Computed values

Compound, Space group, Case, Method, WF [eV]
Mg₁₀Pd₁₁Au₂ (001) surface, "I4/mmm, No. 139", -, r²SCAN, 4.94
BaNi4In, F-43m, (100) surface, r²SCAN, 3.07
ThPt (211) surface, "Pm3̄m, No. 221", -, GGA-PBE, 3.01
BaZr₂TeS₃ (001) surface, "I4/mmm, No. 139", -, r2SCAN+rVV10, 4.19
Ba₂Pd₂Pb (311̄) surface, "C2/c, No. 15", -, r²SCAN, 2.85
Pa, Fm-3m, (331) surface, r²SCAN, 3.26
Zr2ReRh, Fm-3m, (331) surface, r2SCAN+rVV10, 3.99
Ba₂SrPd₂ (213̄1) surface, "R3̄, No. 148", -, r²SCAN, 2.27